Calculated properties

## ordered Hf$_{0.25}$Zr$_{0.75}$S$_{2}$ in Amm2
GGA-PBEsol results
mass density: 4.920 g/cm^3
mean NN distance: 2.529 Å
unit-cell edge length a: 4.360 Å
unit-cell parameter b: 8.712 Å
c-axis lattice parameter: 12.60 Å
mean first-shell distance ⟨R⟩ for the S site: 2.800 Å

## AuPdIn in P63/mmc
GGA-PBEsol results
mass density: 13.43 g/cm^3
mean NN distance: 2.711 Å
unit-cell edge length a: 4.614 Å
c-axis lattice parameter: 5.611 Å
average distance from the Pd site to its 11 nearest neighbors: 2.879 Å

## B4 C4 Cu1 Li3 in P2/m
GGA-PBE results
mass density: 3.017 g/cm^3
mean NN distance: 1.803 Å
unit-cell edge length a: 4.768 Å
unit-cell parameter b: 2.765 Å
c-axis lattice parameter: 7.458 Å
cell angle beta (conventional cell): 100.6 deg

## N2 Sn1 Zn1 in Ima2
GGA-PBE results
mass density: 6.287 g/cm^3
mean NN distance: 2.063 Å
unit-cell edge length a: 6.818 Å
unit-cell parameter b: 6.800 Å
c-axis lattice parameter: 9.667 Å

## Gd2 O8 Si1 W1 in I$\bar{4}$
GGA-PBEsol results
mass density: 7.634 g/cm^3
mean NN distance: 1.835 Å
unit-cell edge length a: 5.078 Å
c-axis lattice parameter: 11.04 Å
average distance from the W site to its 4 nearest neighbors: 1.803 Å

## cubic perovskite KNbO$_{3}$, +2% biaxial strain in the (001) plane
GGA-PBE results
mass density: 4.436 g/cm^3
mean NN distance: 2.193 Å
minimum first-shell distance around O: 1.998 Å
longest O–neighbour distance in the first coordination sphere: 2.053 Å
relative change in the (001) interplanar spacing: -0.734 %
experiment: unstrained KNbO3 (cubic perovskite, Pm-3m): density = 4.634 g/cm³ (calculated from crystal structure)

## SnPt2Sb2Te6 in R3m
rev-vdW-DF2 results
mass density: 8.292 g/cm^3
mean NN distance: 2.919 Å
unit-cell edge length a: 4.163 Å
c-axis lattice parameter: 60.76 Å
average distance from the Pt site to its 3 nearest neighbors: 2.742 Å

## Ge1 Pb1 in I$\bar{4}$m2
GGA-PBEsol results
mass density: 9.316 g/cm^3
mean NN distance: 2.917 Å
unit-cell edge length a: 5.615 Å
c-axis lattice parameter: 3.164 Å
average distance from the Pb site to its 6 nearest neighbors: 2.999 Å

## ordered Ta$_{0.5}$Nb$_{0.5}$P in P3m1
r²SCAN results
mass density: 8.662 g/cm^3
mean NN distance: 2.530 Å
unit-cell edge length a: 3.386 Å
c-axis lattice parameter: 19.45 Å
average distance from the P site to its 6 nearest neighbors: 2.540 Å

## Hf1 Si4 W1 Zr2 in Pm
GGA-PBE results
mass density: 8.207 g/cm^3
mean NN distance: 2.562 Å
unit-cell edge length a: 5.182 Å
unit-cell parameter b: 3.807 Å
c-axis lattice parameter: 6.742 Å
cell angle beta (conventional cell): 91.42 deg

## ScAlB2N4 in P1, P1 order with 67% unlike pairs
GGA-PBEsol results
remark: doubtful: the cells may differ in a second way, such as a distortion that only some of them made, so their differences needn't come from the stated change
mass density: 2.874 g/cm^3
mean NN distance: 1.579 Å
unit-cell edge length a: 5.519 Å
unit-cell parameter b: 5.840 Å
c-axis lattice parameter: 8.414 Å

## MgPbN2 in R-3m
GGA-PBEsol results
mass density: 8.720 g/cm^3
mean NN distance: 2.302 Å
unit-cell edge length a: 3.286 Å
c-axis lattice parameter: 15.85 Å
average distance from the Pb site to its 6 nearest neighbors: 2.332 Å

## Ge1 O8 Ti3 in P312
r²SCAN results
mass density: 2.071 g/cm^3
mean NN distance: 1.774 Å
c-axis lattice parameter: 19.06 Å
average distance from the Ti site to its 4 nearest neighbors: 1.804 Å

## calcite-type InBO$_{3}$ in R$\bar{3}$c
GGA-PBEsol results
mass density: 5.508 g/cm^3
mean NN distance: 1.539 Å
unit-cell edge length a: 4.847 Å
c-axis lattice parameter: 15.44 Å
average distance from the In site to its 6 nearest neighbors: 2.168 Å
experiment: a = 4.823, c = 15.456 Å (calcite type)

## CSi7 in R3
GGA-PBE results
mass density: 2.715 g/cm^3
mean NN distance: 2.093 Å
unit-cell edge length a: 8.829 Å
c-axis lattice parameter: 5.669 Å
average distance from the C site to its 4 nearest neighbors: 1.978 Å

## ZnSiN2 in P3m1, at 5 GPa
r²SCAN results
mass density: 4.949 g/cm^3
mean NN distance: 1.764 Å
shortest interatomic distance involving Zn: 1.927 Å